ordered Cd0.2Hg0.2Zn0.6Te [R3m] by DFT-PBEsol → electron effective mass 0.04 m0
Hf3SnS8 [P2/m], two-dimensional structure, 1L nanosheet by HISS → electron effective mass 0.33 m0
Nb2CoIrPb2 [P-4m2] by MS2 → electron effective mass 1.19 m0
ordered GeSe0.5Te0.5 [Pmc21] by TASK → electron effective mass 0.24 m0